compound & symmetry & theory & result \\
\hline
MnV$_{2}$S$_{4}$ & C2/m, #12 & r2SCAN + SOC & magnetocrystalline anisotropy energy per unit volume 0.012 MJ/m³; anisotropy energy E$_{ani}$ 0.0029 meV per magnetic atom \\
HfCoIr & Imma, #74 & r2SCAN + SOC & magnetocrystalline anisotropy energy per unit volume 2.19 MJ/m³; anisotropy energy E$_{ani}$ 0.62 meV per magnetic atom; anisotropy field B$_{a}$ 12 T; hardness parameter κ 3.59; upper limit of the energy product 42 kJ/m³ \\